Relaxed structures from a DFT study of these cases:
- an O vacancy with 2 N in place of 2 O beside it near the interface of amorphous Al2O3 on monolayer MoS2
- an O vacancy near the interface of amorphous Al2O3 on monolayer MoS2

They can include metastable forms and reference structures, such as a clean host or a free molecule. Learned potentials proposed many of the starting structures, and made any amorphous part.

A periodic cell (Al60H8Mo16N2O91S32), relaxed in r2SCAN+rVV10:
209
Lattice="12.6898 0 0 0 10.9897 0 0 0 19.6064" pbc="T T T"
S 3.613 1.644 1.522
S 6.784 1.647 1.525
S 9.95 1.649 1.53
S 2.017 4.404 1.534
S 5.199 4.392 1.517
S 8.366 4.396 1.523
S 11.543 4.397 1.521
S 0.435 7.146 1.512
S 3.612 7.139 1.519
S 6.78 7.143 1.526
S 9.94 7.151 1.527
S 2.033 9.884 1.537
S 5.197 9.886 1.535
S 8.364 9.889 1.532
S 11.509 9.889 1.545
S 0.414 1.665 1.588
Mo 2.027 0.734 3.087
Mo 5.198 0.734 3.083
Mo 8.364 0.732 3.088
Mo 11.526 0.73 3.1
Mo 0.432 3.501 3.111
Mo 3.612 3.478 3.076
Mo 6.782 3.478 3.083
Mo 9.957 3.488 3.083
Mo 2.022 6.234 3.081
Mo 5.194 6.22 3.077
Mo 8.361 6.223 3.082
Mo 11.54 6.232 3.068
Mo 0.425 8.97 3.076
Mo 3.613 8.963 3.084
Mo 6.782 8.971 3.09
Mo 9.941 8.976 3.1
S 3.614 1.644 4.633
S 6.78 1.649 4.647
S 9.949 1.66 4.641
S 2.035 4.409 4.645
S 5.194 4.389 4.639
S 8.367 4.393 4.646
S 11.532 4.426 4.638
S 0.432 7.143 4.634
S 3.611 7.136 4.644
S 6.768 7.135 4.638
S 9.953 7.135 4.642
S 2.016 9.876 4.619
S 5.193 9.89 4.645
S 0.435 1.652 4.656
S 8.358 9.893 4.657
S 11.538 9.884 4.652
H 8.668 6.823 6.83
H 1.442 9.971 7.212
H 3.245 2.221 7.331
O 11.371 3.295 7.256
O 2.281 2.504 7.417
H 9.434 0.14 7.59
O 8.194 7.214 7.575
O 0.305 8.626 7.586
O 2.109 10.594 7.608
O 9.369 1.13 7.721
O 4.846 2.133 7.722
O 12.294 0.51 7.831
O 6.749 4.604 7.83
O 10.139 9.562 7.785
O 3.983 4.917 7.945
N 1.022 5.353 7.862
Al 11.031 1.786 7.959
Al 2.356 4.179 8.207
O 2.793 7.752 8.207
Al 11.821 9.738 8.217
Al 1.255 1.199 8.261
Al 5.354 3.723 8.304
Al 12.347 4.241 8.322
Al 0.961 7.135 8.271
O 4.872 9.98 8.404
Al 7.101 6.111 8.517
O 5.626 7.214 8.493
Al 9.218 8.352 8.626
Al 3.111 9.475 8.571
Al 5.342 0.75 8.655
Al 3.996 6.534 8.662
O 6.962 1.084 9.183
O 0.461 2.737 9.184
Al 5.923 8.767 9.294
Al 8.711 1.44 9.438
O 7.648 9.063 9.504
O 10.636 1.938 9.729
O 2.139 1.001 9.782
N 10.042 7.292 9.753
O 2.767 3.826 9.933
O 11.55 4.603 9.862
O 0.19 7.208 9.905
O 12.075 9.904 10.034
O 5.394 3.665 10.141
O 9.374 0.005 10.278
O 4.791 0.94 10.349
O 7.466 6.157 10.25
O 2.83 9.52 10.312
O 3.699 6.378 10.422
Al 11.354 6.26 10.493
Al 1.739 2.57 10.56
O 8.052 2.604 10.653
Al 11.749 2.987 10.736
Al 11.082 0.202 10.845
Al 6.214 2.094 10.785
Al 0.253 8.628 10.948
O 5.207 8.639 10.899
Al 3.273 0.278 10.964
Al 3.997 4.628 11.004
Al 8.223 9.959 11
Al 8.934 7.065 11.225
O 12.404 1.222 11.407
Al 3.397 7.966 11.412
Al 6.783 5.605 11.749
O 0.591 3.311 11.765
O 10.156 6.004 11.943
O 9.073 8.756 11.909
O 6.989 10.85 11.902
O 1.637 8.054 12.024
O 2.603 1.716 12.092
Al 8.82 3.133 12.115
O 10.58 3.361 12.127
Al 5.649 9.763 12.191
O 12.538 5.707 12.259
O 5.225 5.077 12.352
O 11.904 8.346 12.377
O 4.002 10.412 12.438
O 2.878 4.394 12.487
O 5.921 2.26 12.59
O 10.603 10.757 12.571
O 7.624 4.297 12.681
O 7.739 6.76 12.674
Al 0.711 1.631 12.848
Al 1.025 4.498 13.049
Al 10.962 4.902 13.042
Al 0.459 7.161 13.128
O 3.943 7.342 13.069
Al 10.423 9.057 13.055
O 8.755 1.747 13.194
O 6.192 8.803 13.511
Al 3.188 2.75 13.597
O 1.396 0.078 13.706
Al 10.309 1.058 13.706
Al 7.062 1.286 13.692
Al 6.05 3.865 13.719
Al 3.507 5.696 13.711
Al 3.136 10.786 13.888
O 1.665 5.925 14.043
O 12.001 1.575 14.1
O 1.468 2.911 14.098
Al 8.098 5.765 14.077
O 12.189 4.399 14.323
O 9.618 4.817 14.28
O 4.253 3.994 14.474
Al 4.825 8.085 14.454
O 3.756 1.293 14.599
O 9.482 8.629 14.56
O 12.18 7.205 14.693
O 6.812 2.658 14.843
O 6.539 5.321 14.785
O 6.923 10.922 14.84
Al 7.418 9.127 14.918
O 3.631 9.454 14.957
O 11.719 9.828 15.012
Al 0.278 0.031 15.081
O 9.766 0.49 15.24
Al 12.572 2.882 15.375
O 3.933 6.344 15.45
Al 0.004 5.697 15.687
O 8.415 6.614 15.724
Al 10.062 7.215 15.832
O 5.999 8.312 15.764
Al 9.871 4.398 16.017
Al 12.559 8.445 16.006
Al 10.077 9.871 16.071
O 0.552 1.368 16.248
O 10.79 2.884 16.23
O 1.19 9.684 16.189
Al 4.123 1.461 16.348
Al 4.3 4.529 16.282
O 10.96 5.737 16.388
O 0.641 4.178 16.497
O 8.273 9.685 16.491
Al 6.977 2.821 16.612
Al 7.049 5.572 16.603
O 1.022 7.026 16.618
Al 2.909 9.602 16.56
Al 7.085 0.076 16.717
Al 9.847 1.462 16.701
O 3.345 2.98 16.678
O 8.295 4.186 16.772
Al 2.761 6.777 16.798
O 10.918 8.391 16.823
O 5.748 1.354 16.909
O 5.835 4.168 16.989
O 3.051 0.265 17.207
O 8.156 1.518 17.161
Al 5.607 8.143 17.437
O 3.657 8.229 17.407
O 10.579 0.077 17.517
Al 2.024 3.812 17.469
O 3.047 5.237 17.558
Al 1.408 0.866 17.679
O 6.341 6.661 17.802
O 6.028 9.864 17.885
H 11.366 10.938 18.082
O 1.601 2.457 18.551
H 5.564 10.323 18.595
O 0.367 10.903 18.654
H 0.633 10.175 19.218
H 1.062 2.49 19.363

A periodic cell (Al60H8Mo16N2O91S32, charge +3, net moment 1 μB), relaxed in r2SCAN+rVV10:
209
Lattice="12.6898 0 0 0 10.9897 0 0 0 19.6064" pbc="T T T"
S 3.547 1.785 1.537
S 6.713 1.781 1.53
S 9.878 1.779 1.532
S 1.948 4.531 1.546
S 5.124 4.528 1.532
S 8.292 4.53 1.525
S 11.474 4.529 1.519
S 0.369 7.28 1.515
S 3.548 7.271 1.533
S 6.705 7.28 1.537
S 9.866 7.287 1.527
S 5.13 10.021 1.546
S 8.291 10.022 1.54
S 0.342 1.793 1.594
S 1.968 10.015 1.556
S 11.436 10.018 1.552
Mo 1.958 0.872 3.094
Mo 5.13 0.868 3.092
Mo 8.293 0.867 3.094
Mo 11.454 0.859 3.104
Mo 0.357 3.634 3.117
Mo 3.542 3.614 3.099
Mo 6.712 3.612 3.09
Mo 9.886 3.623 3.081
Mo 1.952 6.367 3.088
Mo 5.127 6.355 3.094
Mo 8.29 6.357 3.083
Mo 11.467 6.366 3.063
Mo 0.348 9.099 3.087
Mo 3.552 9.094 3.097
Mo 6.714 9.106 3.102
Mo 9.868 9.108 3.105
S 3.547 1.775 4.639
S 9.879 1.797 4.637
S 5.133 4.523 4.65
S 8.3 4.528 4.644
S 11.456 4.566 4.628
S 0.357 7.268 4.633
S 9.881 7.266 4.641
S 1.942 10.009 4.615
S 0.362 1.782 4.657
S 6.713 1.785 4.654
S 1.952 4.548 4.656
S 3.542 7.268 4.654
S 6.71 7.27 4.653
S 5.128 10.027 4.657
S 8.29 10.029 4.665
S 11.462 10.015 4.657
H 1.942 10.457 6.692
H 8.722 6.737 6.801
O 11.446 3.337 7.137
H 3.178 2.195 7.298
H 9.349 0.174 7.442
O 2.234 2.537 7.399
O 0.39 8.652 7.593
O 2.214 10.773 7.577
O 9.325 1.131 7.654
O 4.808 2.059 7.714
O 8.468 6.959 7.71
O 12.253 0.575 7.843
O 10.235 9.497 7.767
Al 10.961 1.858 7.857
O 6.778 4.494 7.865
O 4.008 4.869 7.914
N 1.025 5.367 7.902
Al 2.404 4.145 8.194
Al 11.913 9.782 8.196
Al 1.197 1.258 8.253
Al 5.36 3.627 8.282
Al 12.267 4.253 8.33
Al 1.037 7.207 8.263
O 2.861 7.706 8.254
O 4.793 9.913 8.446
Al 7.172 5.986 8.535
O 5.732 7.131 8.496
Al 9.197 8.398 8.544
Al 2.99 9.481 8.543
Al 5.325 0.687 8.65
Al 4.089 6.473 8.643
O 6.965 1.011 9.193
O 0.379 2.806 9.208
Al 5.893 8.728 9.25
O 7.639 9.06 9.335
Al 8.737 1.518 9.402
O 10.425 2.319 9.506
O 2.063 1.074 9.777
O 11.56 4.809 9.848
O 2.712 3.863 9.929
O 0.364 7.246 9.921
N 10.032 7.622 10.009
O 12.203 9.835 10.019
O 5.354 3.541 10.117
O 2.446 9.598 10.239
O 9.494 0.085 10.267
O 4.762 0.852 10.349
O 7.598 6.011 10.276
O 3.857 6.23 10.406
Al 1.684 2.618 10.559
O 7.984 2.562 10.678
Al 11.619 2.991 10.675
Al 11.655 6.366 10.743
Al 6.203 2.005 10.785
Al 8.307 9.932 10.787
Al 3.188 0.286 10.945
O 5.139 8.553 10.87
Al 0.76 8.748 10.861
Al 4.028 4.496 11.017
Al 11.122 10.843 10.99
O 9.463 8.567 11.226
Al 8.913 6.851 11.312
O 12.135 1.213 11.405
Al 3.632 7.638 11.517
O 0.501 3.245 11.765
Al 6.804 5.481 11.762
O 7.078 10.595 11.798
O 10.314 6.115 12.028
O 1.946 7.891 12.032
O 2.551 1.691 12.074
Al 8.794 3.043 12.123
O 10.509 3.435 12.07
O 12.679 5.72 12.213
Al 5.634 9.711 12.159
O 5.276 4.896 12.325
O 12.276 8.4 12.306
O 3.969 10.354 12.38
O 2.88 4.313 12.501
O 5.978 2.133 12.61
O 7.668 4.252 12.73
O 7.747 6.73 12.67
O 10.567 10.468 12.663
Al 0.618 1.588 12.802
Al 1.023 4.421 13.044
Al 10.926 4.86 13.086
Al 0.692 7.124 13.104
O 8.788 1.635 13.178
O 4.1 7.087 13.151
O 6.125 8.762 13.526
Al 11.051 8.949 13.479
O 1.369 0.012 13.637
Al 3.15 2.659 13.622
Al 10.302 0.884 13.7
Al 7.1 1.28 13.776
Al 6.052 3.813 13.752
Al 3.503 5.535 13.839
Al 3.119 10.697 13.855
O 11.963 1.496 14.085
O 1.422 2.839 14.082
O 1.685 5.81 14.102
Al 8.079 5.752 14.14
O 12.189 4.371 14.274
O 9.602 4.815 14.306
O 4.251 3.903 14.504
Al 4.801 7.99 14.513
O 9.667 8.422 14.504
O 3.719 1.203 14.603
O 12.328 7.261 14.612
O 6.508 5.3 14.793
O 6.861 2.649 14.876
Al 7.282 9.119 14.938
O 3.578 9.346 14.927
O 6.882 10.894 14.858
O 11.776 9.769 14.951
Al 0.335 10.981 15.08
O 9.771 0.398 15.26
Al 12.563 2.832 15.366
Al 0.06 5.669 15.632
O 3.903 6.231 15.555
O 8.365 6.595 15.776
O 5.942 8.287 15.814
Al 10.014 7.183 15.872
Al 9.883 4.369 16.037
Al 12.618 8.369 16.062
Al 10.054 9.815 16.131
O 0.554 1.321 16.237
O 10.792 2.844 16.212
O 1.192 9.649 16.175
O 10.995 5.734 16.313
Al 4.107 1.41 16.361
Al 4.282 4.468 16.373
O 8.258 9.595 16.429
O 0.644 4.137 16.458
O 1.031 6.97 16.646
Al 2.909 9.549 16.565
Al 9.862 1.417 16.704
Al 6.99 2.783 16.655
O 3.318 2.928 16.693
Al 7.031 5.531 16.652
Al 7.074 0.036 16.756
O 8.306 4.158 16.794
O 10.952 8.361 16.813
O 5.745 1.32 16.905
Al 2.763 6.709 16.913
O 5.841 4.119 17.02
O 3.041 0.212 17.207
O 8.167 1.459 17.163
O 3.65 8.193 17.444
O 10.582 0.018 17.516
Al 1.985 3.757 17.495
Al 5.591 8.108 17.504
Al 1.396 0.819 17.691
O 3.022 5.162 17.663
O 6.31 6.616 17.837
O 6.062 9.829 17.922
H 11.363 10.872 18.099
O 1.553 2.405 18.559
O 0.329 10.827 18.608
H 5.644 10.277 18.671
H 0.586 10.225 19.309
H 1.009 2.43 19.373

A periodic cell (Al60H8Mo16N2O91S32, charge +4), relaxed in r2SCAN+rVV10:
209
Lattice="12.6898 0 0 0 10.9897 0 0 0 19.6064" pbc="T T T"
S 0.494 1.61 1.647
S 3.687 1.602 1.582
S 6.859 1.601 1.582
S 10.026 1.598 1.587
S 2.097 4.35 1.601
S 5.273 4.344 1.583
S 8.441 4.347 1.587
S 11.623 4.346 1.581
S 0.514 7.09 1.572
S 3.693 7.087 1.576
S 6.857 7.091 1.585
S 10.021 7.097 1.592
S 2.107 9.835 1.584
S 5.274 9.84 1.587
S 8.441 9.84 1.589
S 11.589 9.834 1.598
Mo 2.102 0.678 3.139
Mo 5.271 0.687 3.136
Mo 8.436 0.684 3.142
Mo 11.606 0.672 3.149
Mo 3.691 3.432 3.146
Mo 6.857 3.431 3.141
Mo 10.034 3.437 3.142
Mo 2.102 6.183 3.139
Mo 5.272 6.174 3.136
Mo 8.434 6.175 3.14
Mo 11.619 6.181 3.133
Mo 0.503 8.918 3.127
Mo 3.693 8.914 3.131
Mo 6.858 8.923 3.139
Mo 0.507 3.448 3.176
Mo 10.016 8.925 3.153
S 0.513 1.588 4.699
S 3.689 1.589 4.679
S 6.853 1.601 4.698
S 10.028 1.605 4.676
S 5.278 4.346 4.692
S 8.441 4.345 4.696
S 2.108 4.368 4.693
S 11.608 4.365 4.67
S 0.517 7.094 4.676
S 3.695 7.092 4.694
S 6.847 7.093 4.693
S 10.024 7.091 4.693
S 2.1 9.818 4.656
S 5.271 9.841 4.69
S 8.431 9.844 4.702
S 11.614 9.828 4.694
H 8.741 6.717 6.846
O 11.395 3.398 7.126
H 1.45 10.144 7.054
H 3.16 2.242 7.315
O 2.207 2.569 7.379
H 9.32 0.232 7.453
O 0.319 8.697 7.542
O 9.288 1.194 7.64
O 2.067 10.722 7.555
O 4.782 2.111 7.691
O 8.411 7.015 7.705
O 10.171 9.545 7.73
O 12.199 0.613 7.82
O 6.731 4.557 7.831
N 0.993 5.424 7.818
Al 10.928 1.914 7.866
O 3.967 4.925 7.883
Al 1.158 1.292 8.232
Al 2.34 4.22 8.155
Al 0.984 7.227 8.226
O 2.811 7.775 8.233
Al 11.84 9.819 8.197
Al 5.312 3.69 8.268
Al 12.267 4.338 8.301
O 4.753 9.985 8.433
Al 7.111 6.043 8.53
O 5.676 7.193 8.475
Al 9.135 8.458 8.535
Al 4.028 6.529 8.622
Al 2.97 9.538 8.559
Al 5.296 0.752 8.651
O 6.934 1.072 9.183
O 0.333 2.844 9.172
Al 5.845 8.784 9.24
O 7.589 9.123 9.322
Al 8.697 1.582 9.397
O 10.383 2.376 9.5
O 2.048 1.127 9.745
O 11.521 4.857 9.824
O 2.679 3.911 9.895
O 0.301 7.319 9.888
N 9.984 7.694 9.993
O 12.157 9.892 10
O 5.32 3.605 10.098
O 9.456 0.139 10.246
O 2.417 9.649 10.249
O 4.729 0.917 10.344
O 7.545 6.075 10.264
O 3.811 6.289 10.385
Al 1.646 2.671 10.524
O 7.946 2.624 10.674
Al 11.582 3.062 10.656
Al 11.614 6.415 10.716
Al 6.165 2.074 10.781
Al 0.716 8.798 10.846
Al 8.263 9.996 10.778
Al 3.153 0.345 10.94
O 5.096 8.613 10.857
Al 3.98 4.554 10.993
Al 11.083 10.902 10.979
O 9.419 8.629 11.213
Al 8.869 6.912 11.297
O 12.103 1.267 11.39
Al 3.584 7.697 11.497
O 0.466 3.303 11.735
Al 6.756 5.55 11.755
O 7.037 10.654 11.795
O 10.27 6.168 11.997
O 1.896 7.932 12.011
O 2.502 1.74 12.057
Al 8.755 3.111 12.118
O 10.473 3.492 12.06
O 12.631 5.775 12.195
Al 5.593 9.767 12.152
O 5.229 4.957 12.31
O 12.235 8.461 12.291
O 3.933 10.415 12.374
O 2.839 4.364 12.481
O 5.934 2.201 12.601
O 7.625 4.321 12.721
O 7.706 6.798 12.658
O 10.523 10.53 12.65
Al 0.586 1.643 12.781
Al 0.983 4.476 13.02
Al 10.889 4.924 13.066
O 4.053 7.145 13.131
Al 0.648 7.178 13.085
O 8.745 1.703 13.175
O 6.074 8.819 13.523
Al 11.016 9.013 13.463
O 1.333 0.067 13.64
Al 3.11 2.715 13.603
Al 10.261 0.949 13.683
Al 6.01 3.878 13.738
Al 7.055 1.345 13.765
Al 3.461 5.591 13.813
Al 3.08 10.751 13.847
O 11.929 1.547 14.074
O 1.382 2.895 14.063
Al 8.037 5.819 14.127
O 1.642 5.863 14.086
O 12.149 4.429 14.257
O 9.566 4.89 14.29
O 4.207 3.966 14.49
Al 4.749 8.033 14.504
O 9.642 8.494 14.506
O 3.684 1.26 14.589
O 12.289 7.317 14.596
O 6.466 5.367 14.784
O 6.814 2.714 14.867
Al 7.223 9.183 14.931
O 3.509 9.388 14.92
O 11.759 9.821 14.934
O 6.834 10.96 14.85
Al 0.283 0.072 15.068
O 9.741 0.45 15.245
Al 12.523 2.897 15.347
O 3.866 6.298 15.537
Al 0.026 5.729 15.609
O 8.326 6.665 15.765
O 5.89 8.341 15.806
Al 9.982 7.24 15.86
Al 9.846 4.434 16.018
Al 12.579 8.433 16.038
Al 10.007 9.864 16.105
O 0.513 1.39 16.235
O 10.752 2.906 16.19
Al 4.076 1.468 16.343
O 10.961 5.794 16.303
O 1.127 9.741 16.256
O 0.604 4.198 16.442
Al 4.245 4.526 16.351
O 8.211 9.66 16.42
Al 6.953 2.856 16.643
Al 6.994 5.605 16.642
O 0.997 7.04 16.626
Al 2.866 9.604 16.561
Al 7.038 0.108 16.739
Al 9.824 1.48 16.677
O 3.287 2.984 16.679
O 8.269 4.228 16.784
O 10.918 8.424 16.807
O 5.709 1.388 16.906
Al 2.726 6.766 16.894
O 5.803 4.194 17.015
O 8.134 1.528 17.148
O 3.019 0.267 17.199
O 3.608 8.25 17.447
O 10.551 0.085 17.499
Al 1.946 3.804 17.466
Al 5.549 8.174 17.494
O 2.976 5.216 17.646
Al 1.358 0.846 17.673
O 6.289 6.694 17.847
O 6.019 9.902 17.909
H 11.301 10.963 18.112
O 1.517 2.447 18.541
H 5.519 10.394 18.573
O 0.364 10.932 18.758
H 0.49 9.997 18.928
H 1.004 2.479 19.366

A periodic cell (Al60H8Mo16N2O91S32, charge +2), relaxed in r2SCAN+rVV10:
209
Lattice="12.6898 0 0 0 10.9897 0 0 0 19.6064" pbc="T T T"
S 3.607 1.792 1.523
S 6.776 1.793 1.528
S 9.941 1.792 1.537
S 2.003 4.541 1.535
S 5.191 4.539 1.521
S 8.357 4.542 1.526
S 11.534 4.543 1.522
S 0.427 7.291 1.515
S 3.608 7.278 1.522
S 6.77 7.289 1.534
S 9.93 7.298 1.532
S 2.028 10.029 1.546
S 5.195 10.03 1.535
S 8.356 10.032 1.543
S 0.397 1.801 1.604
S 11.493 10.029 1.557
Mo 2.023 0.883 3.089
Mo 5.189 0.878 3.084
Mo 8.354 0.877 3.093
Mo 11.515 0.867 3.111
Mo 0.42 3.646 3.116
Mo 3.603 3.624 3.079
Mo 6.773 3.624 3.087
Mo 9.95 3.637 3.086
Mo 2.014 6.376 3.083
Mo 5.187 6.364 3.086
Mo 8.353 6.368 3.087
Mo 11.53 6.377 3.069
Mo 0.412 9.113 3.083
Mo 3.614 9.104 3.085
Mo 6.773 9.116 3.099
Mo 9.933 9.117 3.113
S 3.608 1.793 4.634
S 6.767 1.796 4.65
S 9.943 1.81 4.639
S 5.186 4.532 4.643
S 8.359 4.538 4.649
S 2.026 4.552 4.647
S 11.523 4.575 4.639
S 0.423 7.284 4.639
S 3.602 7.278 4.647
S 9.944 7.273 4.648
S 2.012 10.019 4.609
S 5.184 10.037 4.649
S 0.428 1.796 4.661
S 6.766 7.279 4.65
S 8.349 10.039 4.667
S 11.53 10.024 4.663
H 2.169 10.778 6.592
H 8.825 0.851 6.94
H 8.821 6.634 6.87
O 11.446 3.386 7.175
H 3.17 2.282 7.345
O 2.225 2.639 7.407
O 2.299 10.975 7.537
O 9.27 1.315 7.651
O 4.774 2.072 7.729
O 8.512 6.919 7.742
O 10.474 9.256 7.738
O 12.257 0.608 7.857
Al 10.962 1.906 7.874
O 6.785 4.471 7.918
N 1.017 5.408 7.875
O 0.812 8.851 7.899
O 4.032 4.872 7.955
Al 1.194 1.363 8.234
Al 2.363 4.259 8.2
Al 5.348 3.617 8.324
Al 12.305 4.347 8.332
Al 12.03 9.814 8.262
Al 1.103 7.122 8.383
O 2.91 7.645 8.358
O 4.729 9.917 8.394
O 5.766 7.121 8.494
Al 9.25 8.385 8.54
Al 2.616 9.432 8.451
Al 5.247 0.656 8.629
Al 7.187 5.975 8.561
Al 4.141 6.455 8.699
O 6.914 1.02 9.156
O 0.339 2.84 9.235
Al 5.839 8.761 9.168
O 7.629 9.059 9.264
Al 8.688 1.526 9.392
O 10.404 2.273 9.533
O 2.022 1.116 9.771
O 2.71 3.879 9.945
O 11.493 4.82 9.861
O 0.269 7.283 9.966
N 9.97 7.641 10.079
O 12.167 9.868 10.078
O 9.464 0.052 10.196
O 5.352 3.513 10.164
O 2.334 9.636 10.23
O 7.576 5.985 10.313
O 4.731 0.811 10.358
O 3.922 6.204 10.466
Al 1.66 2.653 10.557
O 7.96 2.531 10.693
Al 11.6 3.024 10.655
Al 8.258 9.929 10.722
Al 6.186 1.943 10.791
Al 11.592 6.368 10.764
O 5.111 8.576 10.826
Al 3.123 0.265 10.896
Al 0.724 8.769 10.896
Al 4.016 4.465 11.045
Al 11.071 10.899 10.981
O 9.365 8.573 11.288
O 12.094 1.243 11.426
Al 8.853 6.846 11.358
Al 3.64 7.629 11.529
O 7.044 10.69 11.689
O 0.485 3.261 11.78
Al 6.76 5.445 11.779
O 1.936 7.867 12.031
Al 5.599 9.802 12.043
O 2.518 1.676 12.082
Al 8.785 3.037 12.12
O 10.49 3.451 12.067
O 10.266 6.137 12.086
O 12.623 5.713 12.24
O 3.913 10.334 12.348
O 5.245 4.868 12.383
O 12.263 8.42 12.364
O 2.863 4.3 12.532
O 5.961 2.097 12.626
O 7.646 4.225 12.743
O 7.684 6.698 12.713
O 10.519 10.492 12.654
Al 0.593 1.597 12.793
Al 1.009 4.426 13.061
Al 10.918 4.859 13.098
Al 0.664 7.116 13.117
O 8.782 1.637 13.184
O 4.113 7.101 13.196
O 6.178 8.883 13.411
Al 10.967 8.964 13.454
Al 3.123 2.649 13.618
O 1.321 10.987 13.614
Al 10.284 0.891 13.717
Al 7.104 1.26 13.775
Al 6.019 3.758 13.772
Al 3.071 10.717 13.811
Al 3.516 5.519 13.878
O 11.943 1.487 14.095
O 1.398 2.828 14.098
Al 8.052 5.678 14.143
O 1.672 5.826 14.091
O 12.173 4.358 14.301
O 9.59 4.768 14.319
Al 4.87 8.173 14.369
O 4.249 3.825 14.514
O 9.547 8.454 14.491
O 3.678 1.188 14.596
O 12.265 7.213 14.633
O 6.494 5.229 14.821
O 6.952 10.86 14.845
O 6.86 2.607 14.889
Al 7.418 9.082 14.871
O 3.6 9.391 14.891
O 11.716 9.745 14.946
Al 0.292 10.952 15.054
O 9.762 0.398 15.282
Al 12.553 2.808 15.376
O 3.818 6.04 15.627
Al 0.02 5.637 15.66
O 5.998 8.239 15.694
O 8.355 6.542 15.769
Al 9.985 7.159 15.869
Al 9.857 4.343 16.054
Al 12.59 8.33 16.052
O 1.176 9.596 16.1
O 0.527 1.273 16.233
O 10.777 2.825 16.241
Al 10.046 9.818 16.163
Al 4.075 1.373 16.348
O 10.959 5.711 16.343
Al 4.246 4.402 16.408
O 0.623 4.106 16.484
Al 2.887 9.507 16.515
O 8.265 9.566 16.459
Al 7 5.471 16.64
Al 9.838 1.407 16.731
Al 6.964 2.733 16.667
O 3.276 2.883 16.723
O 0.998 6.934 16.661
Al 7.062 10.977 16.729
O 8.283 4.112 16.811
O 10.921 8.339 16.803
O 5.718 1.264 16.877
Al 2.728 6.627 16.943
O 5.813 4.056 17.048
O 3.015 0.16 17.187
O 8.14 1.416 17.187
O 3.64 8.142 17.36
Al 5.571 8.059 17.381
O 10.571 0.008 17.544
Al 1.95 3.72 17.542
Al 1.379 0.772 17.679
O 2.971 5.113 17.781
O 6.275 6.584 17.787
O 6.012 9.77 17.841
H 11.363 10.854 18.109
O 1.515 2.34 18.566
H 5.577 10.203 18.588
O 0.334 10.725 18.561
H 0.58 10.203 19.328
H 0.988 2.347 19.396
